Formula & Space group & Functional & Electron band mass [m0] \\
\hline
Cd1 O3 Ti1 & I4/mcm, tetragonal & WC & 0.32 \\